Computed values

| compound | space group | case | functional | remark | specific surface energy [J/m2] |
|---|---|---|---|---|---|
| IrMg2Ca(110) slab | Cmcm | 11.7 Å thick layer | MACE-MPA-0 (machine-learned potential) | - | 0.91 |
| CrW(110) slab | Pm-3m | 8.5 Å thick layer | PET-OMat-S (machine-learned potential) | - | 3.22 |
| ordered PbSe0.75Te0.25(110) slab | P4/mmm | 12.4 Å thick layer | r²SCAN | - | 0.17 |
| ordered In0.5Ga1.5NAs(11-20) slab | P3m1 | 7.2 Å thick layer | r²SCAN | doubtful: the cells may differ in a second way, such as a distortion that only some of them made, so their differences needn't come from the stated change | -0.09 |
| PuRh3 | Pm-3m | (111) surface, 4.5 Å film | r²SCAN | - | 1.87 |
| BaS3(010) slab | Aea2 | 8.6 Å thick layer | r²SCAN | - | 0.27 |
| CoAg3Cu2 | C2/m | (100) surface, 4.1 Å film | r²SCAN | - | 1.34 |
| GaCuAuSc(110) slab | F-43m | 8.9 Å thick layer | HSE06 | doubtful: it includes the strain energy of another functional's geometry | 1.21 |
| CoPt2Cu | R-3m | (10-10) surface, 7.8 Å film | PBEsol | - | 2.19 |
| Zn3NiZr2(10-10) slab | P6_3/mmc | 13.2 Å thick layer | r²SCAN | - | 1.72 |
| InZnAgPd(110) slab | F-43m | 9.0 Å thick layer | HSE06 | doubtful: it includes the strain energy of another functional's geometry | 0.79 |
| Al8Rh(110) slab | I4/mmm | 11.9 Å thick layer | r²SCAN | - | 1.14 |
| MoTa2O6(001) slab | P4_2/mnm | 4.3 Å thick layer | r²SCAN+rVV10 | - | 2.54 |
| Mg2Ca6O(111) slab | Fm-3m | 17.5 Å thick layer | mBEEF | doubtful: it includes the strain energy of another functional's geometry | 0.64 |
| Ti2Cu3Al | Cmmm | (010) surface, 6.3 Å film | AM05 | doubtful: it includes the strain energy of another functional's geometry | 2.29 |
| VSc2C2(010) slab | C2/c | 14.5 Å thick layer | HSE06 | doubtful: it includes the strain energy of another functional's geometry | 2.26 |
| CdLiRbS2(010) slab | C2/m | 6.3 Å thick layer | PBEsol | - | 0.46 |
| Au2CaSr2(100) slab | P4/mbm | 12.1 Å thick layer | BLYP | doubtful: it includes the strain energy of another functional's geometry | 0.70 |
| ordered InP0.75As0.25(11-20) slab | P3m1 | 6.3 Å thick layer | r²SCAN | - | 0.65 |
| AlGa2Rh4Y(10-10) slab | R-3m | 6.2 Å thick layer | PBEsol | - | 1.90 |
| PdCo2(10-10) slab | P-62m | 15.5 Å thick layer | HSEsol | doubtful: it includes the strain energy of another functional's geometry | 1.50 |
| La5Ag4Cu | P4/mmm | (101) surface, 14.5 Å film | BEEF-vdW | doubtful: it includes the strain energy of another functional's geometry | 0.97 |
| Rh3Ru(0001) slab | P6_3/mmc | 6.5 Å thick layer | PBEsol | - | 2.59 |
| Ag3Pt(311) slab | Pm-3m | 6.0 Å thick layer | r²SCAN | - | 1.33 |